Computed values

At the ωB97M-V//r²SCAN+rVV10 with a CCSD(T) cluster correction level, the etch step (*O)SiF3 + H(g) → *O• + SiHF3(g) (H• breaking the last Si-O back bond, from the Si side; once the site has reacted with 2 HF) on amorphous SiO$_{2}$ film surface carrying 4.1 fluorine atoms per nm² (one Si at the site coordinated before the step to F at 1.56, 1.57 and 1.57 Å and O at 1.60 Å, 1.45 nm² simulation cell) (remark: this method missed its lab check on barriers; one patch of a glass that a learned potential made; one site of one small amorphous model; other bonds change too; semilocal DFT tends to lower or remove radicals' barriers; the surface is metastable, as it has a lower form) shows a ΔE‡ relative to the adsorbed state of 2.20 eV, an energy of the TS referenced to the separated reactants of 2.21 eV, a backward barrier from an intermediate of 1.77 eV and an overall barrier including desorption (largest rise from any state to a later one) of 2.37 eV.